Calculated properties

| crystal | symmetry | system | functional | remark | result |
|---|---|---|---|---|---|
| PbPtO4 | I4_1md, no. 109 | - | DFT-PBEsol | - | softest optical mode frequency at q = 0 (negative if unstable) -125.5 cm^-1 |
| Y6As5S | C2/m, no. 12 | under biaxial strain of +3% in the (001) plane, other dimensions fixed | DFT-r2SCAN | - | density of electronic states g(E) within roughly 0.4 eV on either side of the Fermi level 0.176 states/eV per atom; strain-induced change in total energy 25.06 meV/atom; mean in-plane stress (negative in compression) 5.282 GPa |
| Mg3Cd2Zn3O8 | Cm, no. 8 | - | HSE06@PBE | - | calculated bandgap energy 2.06 eV |
| Fe6IrSi | R-3m, no. 166 | keeping the Fe6IrGa lattice | PET-OMat-S (machine-learned potential) | - | elastic stiffness coefficient c44 48.03 GPa; ν_H 0.319; longitudinal wave speed c_L in a polycrystal 4.973 km/s; transverse wave speed c_T in a polycrystalline solid 2.566 km/s; Debye characteristic temperature from elastic data 369.8 K |
| SnSiGe2 | Pmc21 | - | PBEsol+D3(BJ) | - | volume 24.1 Å^3/atom |
| PbCa2CuSi2O8 | P-3m1, no. 164 | - | DFT-r2SCAN | - | total magnetic moment per atom 0.07 μB per atom |
| BaZrN2 | R-3m, no. 166 | -1.6% (10-10) biaxial strain | DFT-PBEsol | doubtful: the average over energy may be far from the value at the Fermi level itself, and can even change the other way | density of electronic states g(E) within roughly 0.2 eV on either side of the Fermi level 0.182 states/eV per atom |
| Rb4AgI5 | Immm, no. 71 | - | DFT-HSE06 | - | calculated bandgap energy 3.47 eV |
| HfWV2C4 | C2/m, no. 12 | - | DFT-r2SCAN | - | volume 10.2 Å^3/atom |
| PdAl2 | Fm-3m | at 4 GPa | DFT-HSE06 | - | density of electronic states g(E) within roughly 0.2 eV on either side of the Fermi level 0.322 states/eV per atom; ⟨v_F⟩ 12.56 10⁵ m/s |
| SbGa3P4 | P3m1, no. 156 | - | PBEsol+D3(BJ) | - | density of electronic states g(E) within roughly 0.2 eV on either side of the Fermi level 0.317 states/eV per atom |
| YIn3AlN5 | Imm2, no. 44 | keeping the ScIn3AlN5 lattice | DFT-r2SCAN | - | orientationally averaged effective hole mass (harmonic average) 0.630 m_0; arithmetic mean of the Voigt and Reuss shear moduli 42.98 GPa; Young's modulus (Voigt–Reuss–Hill average) 119.2 GPa; ν_H 0.387; longitudinal wave speed c_L in a polycrystal 6.137 km/s |
| B4N2AsSb | P-4m2, no. 115 | - | MS-B86bl | - | density of electronic states g(E) within roughly 0.2 eV on either side of the Fermi level 0.133 states/eV per atom |
| MnC18N5H16O4 | P-1, no. 2 | +4.5% [001] uniaxial strain | DFT-r2SCAN | doubtful | orientationally averaged effective hole mass (harmonic average) 1.472 m_0 |
| Nb3Ni4 | I4/mmm | - | SOGGA | - | density of electronic states g(E) within roughly 0.2 eV on either side of the Fermi level 0.690 states/eV per atom |
| Ta3PdAu2Zn6 | Cmmm, no. 65 | - | DFT-PBEsol | - | volume 15.2 Å^3/atom |